Calculated properties

crystal & symmetry & system & theory & formation enthalpy [eV atom⁻¹] & experimental value \\
\hline
yttrium rhodium silicide (Y2RhSi2) & C2/m & - & DFT (r2SCAN) & -1.0 & - \\
Sc-Os-Cd compound Sc2OsCd & Fm-3m & - & DFT (r2SCAN) & -0.4 & - \\
Ta-V-Ru compound Ta2V3Ru & P6_3/mmc & - & r2SCAN+rVV10 & -0.3 & - \\
copper indium selenide (CuIn3Se5) & C222_1 & - & hybrid DFT (HSE06) & -0.6 & - \\
K2WO4 (potassium wolframate) & C2/m & - & r2SCAN+rVV10 & -2.4 & formation enthalpy -1580 kJ/mol (monoclinic) \\
Y4RhAg & F-43m & - & DFT (r2SCAN) & -0.5 & - \\
Fe (elemental iron) & Fm-3m & spin-paired calculation & DFT (r2SCAN) & 0.7 & - \\
calcium arsenide (Ca3As4) & Fdd2 & - & r2SCAN+rVV10 & -1.1 & - \\
HoPt8 & I4/mmm & - & DFT (r2SCAN) & -0.5 & - \\
lead hafnium titanium oxide (Pb8HfTi15O48) & Cm & - & B3LYP & -2.5 & - \\
olivine-type CaGeMgO4 & - & - & DFT (r2SCAN) & -2.7 & - \\
strontium neodymium aluminum oxide (SrNdAlO4) & I4mm & - & r2SCAN+rVV10 & -3.5 & - \\
Ba2GeSe4 & Pnma & - & r2SCAN+rVV10 & -1.6 & - \\
C3NZr4 & R-3m & - & DFT (r2SCAN) & -1.3 & - \\
NO2Zr6 & P-31m & - & DFT (r2SCAN) & -1.8 & - \\
Ge5O24TiZn12 & P1 & - & r2SCANh & -1.9 & - \\